Compound, Symmetry, Theory, Remark, Electron effective mass m* [mₑ]
ZrSi2C3, Imm2, DFT-PBEsol, doubtful: the gap is so narrow that the bands may be inverted, 0.32
Cd1 Hg1 Mg2 Se4, "I4̄2m, #121", DFT-PBEsol, -, 0.11
Ge1 Hg2 Te4, "I4̄2m, #121", rev-vdW-DF2, doubtful: the gap is so narrow that the bands may be inverted, 0.05
Cs1 In1 O8 W2, "P3̄m1, #164", optB88-vdW, -, 1.37
As2 Ga4 N1 Sb1, "I4̄2m, #121", TASK, -, 0.07
Cl1 Li1 O2, "C2/c, #15", GAM, -, 0.86
Au1 In2 Lu1 O6, "P1̄, #2", DFT-HSE06, -, 1.03
K2LiScI6, I4/m, DFT-r2SCAN, doubtful, 2.14
Ba3 Ge2 In3 O14 Sb1, "P321, #150", DFT-PBEsol, -, 0.35
Cd1 Hg1 Mg1 Se3, "Cm, #8", DFT-r2SCAN, -, 0.11
Ag2 Hg1 Si1 Te4, "I4̄2m, #121", HSE12, -, 0.10
Hf1 S6 Sn1 Zr1, "Cm, #8", mBEEF, -, 0.64